Calculated properties

At the r²SCAN level, SiC (F-43m) (in biaxial tension in (111), equal strains in the plane, free along its normal) shows a through-thickness strain at 12% equibiaxial strain of -1.7 %, a through-thickness strain at 14% equibiaxial strain of -1.9 %, a through-thickness strain at 16% equibiaxial strain of -2.1 %, a through-thickness strain at 18% equibiaxial strain of -2.2 %, a through-thickness strain at 20% equibiaxial strain of -2.4 % and a through-thickness strain at 22% equibiaxial strain of -2.6 %.
According to r²SCAN, CdS (P63mc) (wurtzite structure, in shear on (10-10) along [-12-10], other stresses relaxed) has a relative change in shear-plane spacing at 1.4% shear strain of 0.0 %, a relative change in shear-plane spacing at 3.5% shear strain of 0.1 %, a relative change in shear-plane spacing at 7% shear strain of 0.3 %, a relative change in shear-plane spacing at 10.5% shear strain of 0.8 %, a relative change in shear-plane spacing at 14% shear strain of 1.2 % and a relative change in shear-plane spacing at 17.5% shear strain of 1.8 %.
At the r²SCAN level, an ordered alloy with C on 1 of 16 Ge sites in Ge (Fd-3m) (neutral Ge15C cell of symmetry F-43m, in shear on (111) along [11-2], other stresses relaxed) shows a relative change in shear-plane spacing at 1.4% shear strain of 0.0 %, a relative change in shear-plane spacing at 3.5% shear strain of 0.1 %, a relative change in shear-plane spacing at 7% shear strain of 0.1 %, a relative change in shear-plane spacing at 10.5% shear strain of 0.2 %, a relative change in shear-plane spacing at 14% shear strain of 0.2 % and a relative change in shear-plane spacing at 17.5% shear strain of 0.3 %.
According to r²SCAN, an ordered alloy formed by replacing 1 out of every 8 P atoms with As in InP (#216) (neutral In8P7As cell of symmetry F-43m, in shear on (111) along [11-2], other stresses relaxed) has a relative change in shear-plane spacing at 21% shear strain of -0.4 %, a relative change in shear-plane spacing at 24.5% shear strain of -0.6 %, a relative change in shear-plane spacing at 28% shear strain of -0.9 %, a relative change in shear-plane spacing at 31.5% shear strain of -1.2 %, a relative change in shear-plane spacing at 35% shear strain of -1.6 % and a relative change in shear-plane spacing at 38.5% shear strain of -2.0 %.